Computed values

formula	system	method	remark	result
reactant complex of the gas-phase abstraction W((CH3)3CN)2(N(CH3)2)2 + OH → W((CH3)3CN)2(CH3NCH2)(N(CH3)2) + H2O	spin multiplicity 2	ωB97X-D3(BJ)	-	C-H bond length (bond that breaks during the reaction) 1.11 Å; Mayer bond order of the C–H bond broken in the reaction 0.91; d(O–H) for the bond formed by the reaction 2.80 Å; Mayer bond order (MBO) of the O–H bond created during the reaction 0.00
transition state of the gas-phase abstraction Sc(Me-amd)Cp2 + OH → Sc(CH3NC(CH2)NCH3)Cp2 + H2O	doublet path; Me-amd: N,N'-dimethylacetamidinate	ωB97X-D3(BJ)	-	breaking C–H bond length 1.21 Å; Mayer bond order of the breaking C–H bond 0.69; O-H distance (forming bond) 1.34 Å; Mayer bond order (MBO) of the O–H bond being formed 0.34
abstraction reaction Zn(CH3)2 + Cl → Zn(CH2)(CH3) + HCl in the gas phase	-	ωB97X-D3(BJ)	-	C–H interatomic distance for the bond that reacts in the first reactant 1.10 Å; MBO(C–H) for the reacting bond in the first reactant 0.96; atomic charge of Zn in the first reactant from Hirshfeld population analysis 0.48 e; C Hirshfeld charge (reaction site, first reactant) -0.32 e
gas-phase abstraction Hf(N(CH3)2)3Cp + CH3 → Hf(CH3NCH2)(N(CH3)2)2Cp + CH4	-	ωB97X-D3(BJ)	-	C–H interatomic distance for the bond that reacts in the first reactant 1.11 Å; MBO(C–H) for the reacting bond in the first reactant 0.95; atomic charge of Hf in the first reactant from Hirshfeld population analysis 0.63 e; C Hirshfeld charge (reaction site, first reactant) -0.07 e
the transition state of the gas-phase abstraction Ru(MeCp)2 + H → Ru(cyclo[C(CH2)CHCHCHCH])(MeCp) + H2	doublet path	ωB97X-D3(BJ)	-	breaking C–H bond length 1.34 Å; Mayer bond order of the breaking C–H bond 0.49; length of the forming H–H bond 0.95 Å; MBO of the forming H–H bond 0.49
the reactant complex of the gas-phase abstraction Ga(C2H5)3 + CH3 → Ga(CH3CH)(C2H5)2 + CH4	doublet	ωB97X-D3(BJ)	-	C-H bond length (bond that breaks during the reaction) 1.10 Å; Mayer bond order of the C–H bond broken in the reaction 0.92; d(C–H) for the bond formed by the reaction 3.33 Å; Mayer bond order (MBO) of the C–H bond created during the reaction 0.00
reactant complex of the gas-phase abstraction Mo((CH3)3CN)2(N(CH3)2)2 + CH3 → Mo(CH3C(CH2)(CH3)N)((CH3)3CN)(N(CH3)2)2 + CH4	spin multiplicity 2	ωB97X-D3(BJ)	-	C-H bond length (bond that breaks during the reaction) 1.10 Å; Mayer bond order of the C–H bond broken in the reaction 0.95; d(C–H) for the bond formed by the reaction 2.81 Å; Mayer bond order (MBO) of the C–H bond created during the reaction 0.02
reactant complex of the gas-phase abstraction Ni(tmeda)Cl2 + Cl → Ni(CH3N(CH2)CH2CH2N(CH3)CH3)Cl2 + HCl	doublet; tmeda: tetramethylethylenediamine	ωB97X-D3(BJ)	spin-contaminated	C-H bond length (bond that breaks during the reaction) 1.10 Å; Mayer bond order of the C–H bond broken in the reaction 0.94; d(Cl–H) for the bond formed by the reaction 2.75 Å; Mayer bond order (MBO) of the Cl–H bond created during the reaction 0.02
transition state of the gas-phase abstraction Ru(cod)(CO)3 + NH2 → Ru(cyclo[CH2CH2CHCHCH2CHCHCH])(CO)3 + NH3	doublet path; cod: 1,5-cyclooctadiene	ωB97X-D3(BJ)	-	breaking C–H bond length 1.25 Å; Mayer bond order of the breaking C–H bond 0.61; N-H distance (forming bond) 1.39 Å; Mayer bond order (MBO) of the N–H bond being formed 0.43
transition state of the gas-phase abstraction Ru(C2H5)Cp(CO)2 + O → Ru(C2H4)Cp(CO)2 + OH	triplet pathway	ωB97X-D3(BJ)	-	breaking C–H bond length 1.23 Å; Mayer bond order of the breaking C–H bond 0.67; O-H distance (forming bond) 1.32 Å; Mayer bond order (MBO) of the O–H bond being formed 0.38
W(CH3)6 + CH3 → W(CH2)(CH3)5 + CH4 (abstraction, gas phase)	-	ωB97X-D3(BJ)	-	r_C–H (new bond in product 2) 1.10 Å; MBO(C–H) for the new bond in the second product 1.00; Hirshfeld charge of the carbon atom in the second product -0.17 e
the gas-phase abstraction Si(CH3)3(N(CH3)2) + CF3 → Si(CH3)3(N(CH2)(CH3)) + CHF3	-	ωB97X-D3(BJ)	-	C–H interatomic distance for the bond that reacts in the first reactant 1.10 Å; MBO(C–H) for the reacting bond in the first reactant 0.96; C Hirshfeld charge (reaction site, first reactant) -0.07 e
reactant complex of the gas-phase abstraction Al(CH3CH(CH3)O)(CH3)2 + NH2 → Al(CH3CH(CH2)O)(CH3)2 + NH3	spin multiplicity 2	ωB97X-D3(BJ)	-	C-H bond length (bond that breaks during the reaction) 1.10 Å; Mayer bond order of the C–H bond broken in the reaction 0.96; d(N–H) for the bond formed by the reaction 3.09 Å; Mayer bond order (MBO) of the N–H bond created during the reaction 0.00
reactant complex of the gas-phase abstraction Cu(acac)2 + O → Cu(CH3C(O)CHC(CH2)O)(acac) + OH	quartet; acac: acetylacetonate	ωB97X-D3(BJ)	-	C-H bond length (bond that breaks during the reaction) 1.10 Å; Mayer bond order of the C–H bond broken in the reaction 0.95; d(O–H) for the bond formed by the reaction 3.15 Å; Mayer bond order (MBO) of the O–H bond created during the reaction 0.00
reactant complex of the gas-phase abstraction Ru(cod)(CO)3 + H → Ru(cyclo[CH2CH2CHCHCH2CHCHCH])(CO)3 + H2	doublet; cod: 1,5-cyclooctadiene	ωB97X-D3(BJ)	-	C-H bond length (bond that breaks during the reaction) 1.10 Å; Mayer bond order of the C–H bond broken in the reaction 0.94; interatomic distance for the H-H bond made in the reaction 2.45 Å; MBO(H–H) for the bond made in the reaction 0.00
reactant complex (RC) for Al(N(CH3)2)3 + Br → Al(CH3NCH2)(N(CH3)2)2 + HBr, a gas-phase abstraction	spin multiplicity 2	ωB97X-D3(BJ)	-	C-H bond length (bond that breaks during the reaction) 1.10 Å; Mayer bond order of the C–H bond broken in the reaction 0.94; d(Br–H) for the bond formed by the reaction 2.94 Å; Mayer bond order (MBO) of the Br–H bond created during the reaction 0.00
product complex of the gas-phase abstraction Rh(EtCp)(CO)2 + O → Rh(cyclo[C(CHCH3)CHCHCHCH])(CO)2 + OH	triplet multiplicity	ωB97X-D3(BJ)	-	C-H bond length (bond that breaks during the reaction) 4.46 Å; Mayer bond order of the C–H bond broken in the reaction 0.00; d(O–H) for the bond formed by the reaction 0.97 Å; Mayer bond order (MBO) of the O–H bond created during the reaction 0.97
gas-phase abstraction TS for Al(CH3)2Cl + O → Al(CH2)(CH3)Cl + OH	triplet pathway	ωB97X-D3(BJ)	-	breaking C–H bond length 1.29 Å; Mayer bond order of the breaking C–H bond 0.53; O-H distance (forming bond) 1.22 Å; Mayer bond order (MBO) of the O–H bond being formed 0.42
reactant complex of the gas-phase abstraction Pt(CH3)3Cp + O → Pt(CH2)(CH3)2Cp + OH	triplet multiplicity	ωB97X-D3(BJ)	-	C-H bond length (bond that breaks during the reaction) 1.10 Å; Mayer bond order of the C–H bond broken in the reaction 0.95; d(O–H) for the bond formed by the reaction 2.27 Å; Mayer bond order (MBO) of the O–H bond created during the reaction 0.00